Simulation summary

| Crystal | Symmetry | Case | Theory | Remark | Surface energy γ [J/m^2] |
|---|---|---|---|---|---|
| cubic AlF6NaTl2 | Fm-3m | (110) slab, 8.8 Å film | vdW-DF3-opt2 | doubtful: it includes the strain energy of another functional's geometry | 0.47 |